Calculated properties

RuIrNi2Al4 in R-3m; r2SCAN; lattice constant a 4.150 Å; lattice constant c 20.34 Å; density 8.517 g/cm³; mean distance to the nearest neighbour 2.530 Å; shortest distance between two atoms 2.524 Å
Ga<sub>3</sub>AlBAs<sub>5</sub> in Cm, (010) surface plane, t<sub>film</sub> = 3.9 Å; r2SCAN; ionization energy 5.6 eV
YIr4Ga6 in I-42m, (001) surface, 13.8 Å film; r2SCAN; work function 4.6 eV
SrPdP (strontium palladium phosphide) in Amm2; LDA (remark: doubtful: it includes the strain energy of another functional's geometry); energy of formation -1.1 eV/atom
Pb2Sn2S3Se in P4mm; HSE06 (remark: doubtful: the cells may differ in a second way, such as a distortion that only some of them made, so their differences needn't come from the stated change); theoretical widest gap near the Fermi level 0.214 eV
Ag-In-Sn compound Ag<sub>8</sub>In<sub>2</sub>Sn in P-1, Sn<sub>In</sub><sup>0</sup> center, 33-atom cell, μ<sub>i</sub> = μ<sub>i</sub>(pure element); HSE06 (remark: doubtful: it includes the strain energy of another functional's geometry); defect formation energy 0.3 eV
K6AsBi in P-6m2, (11-20) surface, 11.9 Å film; HISS; electron affinity 2.1 eV
Mn<sub>3</sub>Ge<sub>2</sub> (manganese germanide) in R-3m, (10-11) surface plane, t<sub>film</sub> = 12.6 Å; r2SCAN (remark: doubtful); surface energy 1.2 J/m2
B2 RhZn, (110) surface plane, t<sub>film</sub> = 18.9 Å; r2SCAN; mean distance to the nearest neighbour 2.572 Å; distance between the film's outermost nuclei 17.00 Å; shortest distance between two atoms 2.538 Å
In<sub>4</sub>As<sub>3</sub>PS<sub>4</sub> in Cm; PBEsol; energy of mixing from InAsS and InPS in the P21/m structure -0.788 meV/atom
double perovskite Ca<sub>2</sub>FeSbO<sub>6</sub>, Mn<sub>Fe</sub> center, 1/4 substitution; r2SCAN+rVV10 (remark: not the ground state; doubtful: it includes the strain energy of another functional's geometry); substitution energy -0.9 eV
GaS<sub>2</sub> (gallium sulfide) in P-1, ultrathin sheet, 3-layer-thick film; vdW-DF-cx; hole mass (harmonic mean over directions) 2.212 m_e
Mn in P6<sub>3</sub>/mmc, Va<sub>Mn</sub><sup>0</sup> center (site 2 of 2), 36-atom cell, μ<sub>i</sub> = μ<sub>i</sub>(pure element); HSE06 (remark: doubtful: it includes the strain energy of another functional's geometry); defect formation energy 2.8 eV
CaRuB (calcium ruthenium boride) in P4/nmm, Va<sub>B</sub><sup>0</sup> center, 24-atom cell, μ<sub>i</sub> = μ<sub>i</sub>(pure element); PBEsol; defect formation energy 2.7 eV
Hf<sub>3</sub>CuC (hafnium copper carbide) in Cmcm, (110) surface plane, t<sub>film</sub> = 12.6 Å; BEEF-vdW (remark: doubtful: it includes the strain energy of another functional's geometry); surface energy 2.3 J/m2
Mg<sub>2</sub>Zn<sub>5</sub>O<sub>7</sub> (magnesium zinc oxide) in R-3m, Al<sub>Zn</sub> center (site 2 of 3), doped with 20% aluminum; r2SCAN (remark: doubtful); net spin moment of the cell 0.100 μB; largest spin moment on one atom 0.031 μB
CdCoOS, (100) film, about 11 Å thick (on the ordered crystal's own axes), with Pb for the outermost Cd; PBEsol (remark: doubtful: the cells may differ in a second way, such as a distortion that only some of them made, so their differences needn't come from the stated change); theoretical band gap 0.0 eV
Y-Rh-Bi compound YRhBi<sub>2</sub> in P4/nmm; PBEsol; volume 24 Å³/atom
Nb-Pt-Al compound NbPt<sub>12</sub>Al<sub>3</sub> in P4/mmm, Si<sub>Al</sub> center (site 2 of 2), 1/6 substitution; v2-sregTM; density of states within about 0.4 eV of the Fermi level 0.456 states/eV per atom
NaHClBr in Cm, (010) surface plane, t<sub>film</sub> = 6.6 Å; HSE06; electron affinity 1.8 eV
TbH<sub>2</sub>O<sub>2</sub>Cl in P2<sub>1</sub>/m, (010) surface plane, t<sub>film</sub> = 5.4 Å; MACE-MPA-0 (machine-learned potential) (remark: not the ground state); surface energy 0.6 J/m2
MgGa in P-6m2; HSE06; theoretical band gap 0.0 eV
Mg2Pd3Sn in P-3m1; PET-OMat-S (machine-learned potential); elastic constant C44 26.84 GPa; Poisson's ratio (Hill average) 0.364; longitudinal speed of sound in a polycrystal 4.235 km/s; transverse speed of sound in a polycrystal 1.957 km/s; elastic Debye temperature 255.8 K
Co-Cu-Sn compound CoCuSn<sub>2</sub> in P-6m2, (11-20) surface plane, t<sub>film</sub> = 10.0 Å; PBEsol; surface energy 1.3 J/m2